Calculated properties

compound  space group  case  functional  distance between the Ir-Ir neighbours that the load stretches most (at 0% tensile strain) [Å]  distance between the Ir-Ir neighbours that the load stretches most (at 1.2% tensile strain) [Å]  distance between the Ir-Ir neighbours that the load stretches most (at 3% tensile strain) [Å]  distance between the Ir-Ir neighbours that the load stretches most (at 6% tensile strain) [Å]  distance between the Ir-Ir neighbours that the load stretches most (at 9% tensile strain) [Å]
iridium  No. 225  uniaxial deformation normal to the (110) planes, Poisson effect suppressed  r2SCAN  2.718  2.750  2.799  2.881  2.962